HSE06@PBE run on WMo3O12, two-dimensional (2D) nanosheet, +1% in-plane biaxial strain (remark: doubtful) finished: electron affinity = 6.47 eV
mBJ run on InGa3Al2N6 [Cm], +2% biaxial strain in (001), no Poisson relaxation finished: calculated smallest direct gap = 2.579 eV